Calculated properties

Crystal & Space group & Case & experiment & Method & Result \\
\hline
6H-SiC & P63mc & Cr on Si's site & - & the study of a defect in DD-RSH-CAM (with r²SCAN's lattice and size correction) & DD-RSH-CAM acceptor ionisation energy of the defect, measured from the valence band edge 2.25 eV; deepest defect level from the nearest band edge (DD-RSH-CAM) 0.90 eV \\
SrZnO2 & Pnma & (001) surface & - & r²SCAN+rVV10 & semilocal IP 5.67 eV; CBM depth below vacuum (semi-local functional) 2.90 eV \\
Sc4Bi3Se & Cmmm & - & - & r2SCAN & elongation of the Wulff shape 1.13; equilibrium morphology flatness 1.003; proportion of the equilibrium particle surface occupied by the dominant facet type 69 %; area-weighted mean surface energy from the Wulff construction 0.45 J m⁻²; formation energy at a particle size of 5 nm -0.944 eV/atom; Wulff shape sphericity Ψ 0.80 \\
ZrSnO4 & P2/c & - & - & r2SCAN & ρ 6.20 g/cc; decomposition energy ΔE$_{d}$ (compound minus competing phases) 40 meV per atom; cohesive energy per atom 6.12 eV/atom \\
double perovskite barium nickel tungstate & - & start: r²SCAN & - & spin-polarised G0W0@r²SCAN & energy of the lowest unoccupied d state above the CBM (G0W0 from r2SCAN) 0.00 eV \\
Mg(SH)I & P6$_{3}$mc, No. 186 & - & - & r²SCAN+rVV10 & ΔH$_{f}$ -0.94 eV/atom \\
Hf3GeC2 & P63/mmc & face: (1 0 0) & - & r2SCAN & (100) surface energy (lowest-energy termination) 2.00 J m⁻²; electron work function ϕ of the (100) facet in its energetically favoured termination 3.81 eV \\
ZrTa3C4 & I4/mmm & - & - & LDA & shear modulus 230 GPa; Young modulus 559 GPa \\
sulvanite Cu$_{3}$VS$_{4}$ & - & - & density 4 g/cm³ (sulvanite, specific gravity) & r2SCAN & ρ 3.95 g/cc; decomposition energy ΔE$_{d}$ (compound minus competing phases) -122 meV per atom; cohesive energy per atom 4.24 eV/atom \\
Fe$_{3}$Pt$_{7}$ & C2/m, No. 12 & (11$\bar{1}$) surface plane & - & RPBE & H adsorption energy (RPBE) -0.40 eV \\
Na4GaTiGe2O8(PO4) & Cc & - & - & r2SCAN & magnetization M 0.00 μ_B/atom \\
Na$_{5}$YO$_{4}$ & Immm, No. 71 & - & - & r2SCAN & shear modulus 39 GPa; Young modulus 97 GPa \\
BeZnGe2As4 & I-42m & interstitial F & - & r²SCAN, against HSE06's band edges & donor level below the CBM 0.24 eV; acceptor ionisation energy (E$_{A}$ − E$_{V}$) 0.22 eV; min(E$_{T}$ − E$_{V}$, E$_{C}$ − E$_{T}$) for the deepest defect level 0.22 eV \\
Zr$_{31}$MoN$_{32}$ & Pm$\bar{3}$m, No. 221 & - & - & r2SCAN & bulk modulus B 265 GPa \\
Sb$_{2}$Te$_{2}$S & R$\bar{3}$m, No. 166 & - & - & HSE06+D3 & volume per atom 27.6 Å³ per atom \\
Mg$_{3}$HgTe$_{4}$ & P$\bar{4}$3m, No. 215 & - & - & DD-r²SCANH with spin-orbit coupling & smallest vertical gap relative to the band gap E$_{g}$, both from DD-r2SCANH 0.00 eV \\